compound & symmetry & case & functional & remark & result \\
\hline
1T-HfS$_{2}$ & - & [1$\bar{1}$00] axis strained uniaxially by +2% & MACE-MPA-0+D3(BJ) (machine-learned potential) & - & cell volume per atom 21.8 Å^3/atom \\
CNH$_{6}$F & R3m, rhombohedral & - & r2SCAN+D3(BJ) & - & cell volume per atom 8.2 Å^3/atom \\
MoW$_{3}$ & Immm, orthorhombic & +2% equibiaxial strain in (010), other strain components zero & EAM (force field) & - & elastic strain energy 25.68 meV per atom; average in-plane normal stress (+ tensile, − compressive) 12.31 GPa \\
Ga$_{2}$At$_{3}$ & I4$_{1}$/amd, tetragonal & under biaxial strain of +0.75% in the (110) plane & SCAN+rVV10 & - & elastic strain energy 0.082 meV per atom; average in-plane normal stress (+ tensile, − compressive) 0.231 GPa \\
V$_{3}$GaC$_{2}$ & P6$_{3}$/mmc, hexagonal & - & r2SCAN & - & cell volume per atom 10.8 Å^3/atom \\
K2SrSnTe4 & I-42m & -1.5% uniaxial strain along [100] & HISS+SOC & - & calculated E$_{g}$ 1.82 eV \\
chalcopyrite CdSiP$_{2}$ & - & +1.5% [100] uniaxial strain, lateral dimensions fixed & PBEsol & - & lowest optical phonon frequency at Γ (imaginary shown as negative) 65.31 cm^-1 \\
Ba2CoAgC & P4/mmm & - & MACE-MPA-0 (machine-learned potential) & - & cell volume per atom 25.6 Å^3/atom \\
BeHg$_{4}$SSe$_{4}$ & R3m, rhombohedral & - & PBEsol & without LO-TO splitting & highest optical phonon frequency at Γ 515 cm^-1 \\
ScAl2N3 & P3m1 & at 8 GPa & HSE12 & - & calculated E$_{g}$ 4.55 eV \\
Zn$_{2}$Ge & Fm$\bar{3}$m, cubic & - & PET-MAD-S 1.6 (machine-learned potential) & - & modulus of rigidity (Hill average) 24.50 GPa; Young's modulus E in the Hill approximation 65.75 GPa; C11 91.41 GPa; C12 58.00 GPa; C44 31.68 GPa; Hill-averaged Poisson ratio 0.342 \\
CdHgSeTe & Pm, monoclinic & [001] axis strained uniaxially by -1.6% & r2SCAN & - & elastic strain energy 1.064 meV per atom; uniaxial stress σ (positive in tension) -0.659 GPa \\
GaAl$_{4}$SbAs$_{4}$ & Imm2, orthorhombic & at a pressure of 6 GPa & PET-OMAD-S (machine-learned potential) & - & cell volume per atom 22.1 Å^3/atom \\
SrCaNI & P$\bar{3}$m1, trigonal & under biaxial strain of -0.5% in the (0001) plane & MACE-MPA-0+D3(BJ) (machine-learned potential) & - & elastic strain energy 0.478 meV per atom; average in-plane normal stress (+ tensile, − compressive) -0.642 GPa \\
Rh$_{2}$CdSn$_{3}$ & Fmmm, orthorhombic & - & r2SCAN & - & formation energy -0.19 eV per atom \\
Cs2LiTlCl6 & Fm-3m & - & PBEsol & - & cell volume per atom 27.5 Å^3/atom \\
SnPbGe2 & Pmc21 & -1.6% biaxial strain in the (001) plane & r2SCAN & - & calculated E$_{g}$ 0.00 eV \\
IrPtNi$_{2}$Si$_{2}$ & P4mm, tetragonal & - & vdW-DF3-opt2 & - & N(E) within ~0.2 eV of E$_{F}$ 0.400 states/eV per atom \\
NaCrTiS4 & Cm & at 5 GPa & HSE06 & - & unit-cell parameter a 13.17 Å; unit-cell edge length b 3.424 Å; lattice parameter c 5.803 Å; density 3.212 g/cc; average distance from each atom to its closest neighbor 2.405 Å; shortest center-to-vertex distance in the Cr coordination polyhedron 2.371 Å \\
SrPtO$_{3}$ & Imma, orthorhombic & - & r2SCAN0 & - & cell volume per atom 12.1 Å^3/atom \\
HfZrO$_{4}$ & P$\bar{4}$m2, tetragonal & at a pressure of 2.5 GPa & r2SCAN & - & lowest optical phonon frequency at Γ (imaginary shown as negative) 96.44 cm^-1; directionally averaged lattice thermal conductivity κ$_{L}$ at 300 K 4.588 W/m·K; lattice thermal conductivity perpendicular to the c axis at 300 K 5.005 W/m·K; κ$_{ph}$ ∥ c at 300 K 3.754 W/m·K; directionally averaged lattice thermal conductivity at 300 K without isotope scattering 4.595 W/m·K \\
L12 Mn$_{3}$Ge & - & under biaxial strain of -1% in the (001) plane & HSE06 & doubtful & cell volume per atom 16.6 Å^3/atom \\
Mg$_{2}$Pb$_{3}$S$_{5}$ & R$\bar{3}$m, rhombohedral & [1$\bar{1}$00] axis strained uniaxially by -2% & r2SCAN & - & calculated E$_{g}$ 0.33 eV \\
Ca3Ni2O5 & Immm & - & PET-OMat-S (machine-learned potential) & - & modulus of rigidity (Hill average) 68.44 GPa; Young's modulus E in the Hill approximation 169.7 GPa; Hill-averaged Poisson ratio 0.240; longitudinal sound velocity v$_{l}$ (polycrystalline) 6.829 km/s; transverse elastic wave velocity in the polycrystal 3.996 km/s; Debye characteristic temperature from elastic data 571.4 K \\
OsNi$_{5}$ & Cmmm, orthorhombic & - & MACE-MPA-0 (machine-learned potential) & - & cell volume per atom 11.6 Å^3/atom \\
Mg$_{2}$BiSbO$_{6}$ & R$\bar{3}$, rhombohedral & - & HSE06 & - & calculated E$_{g}$^dir 3.902 eV \\
HfTiSn$_{2}$C$_{4}$ & P3m1, trigonal & - & DD-PBE0 & - & calculated E$_{g}$ 1.59 eV \\
Ti$_{2}$WNi & Fm$\bar{3}$m, cubic & - & PET-OMat-S (machine-learned potential) & - & lowest optical phonon frequency at Γ (imaginary shown as negative) 183.5 cm^-1 \\
Co2Al2SiGe & Imma & - & GAM & doubtful & cell volume per atom 13.0 Å^3/atom \\
Fe$_{6}$Al$_{3}$VSi$_{2}$ & Cmmm, orthorhombic & +1.6% [001] uniaxial strain, lateral dimensions fixed & SCAN+rVV10 & - & N(E) within ~0.4 eV of E$_{F}$ 0.684 states/eV per atom \\
Ta$_{5}$Cu & P4/mmm, tetragonal & - & r2SCAN & - & ρλ along the c-axis 16.04 10⁻¹⁶ Ω m² \\
BaCaTe$_{2}$ & R3m, rhombohedral & - & PBEsol & - & calculated E$_{g}$ 1.41 eV \\